Simulation summary

Q: What does DFT-PBEsol give for H2ZnSiO4 [Pm, monoclinic]?
A: The mean distance from the Zn site to its 14 nearest neighbours is 2.392 Å.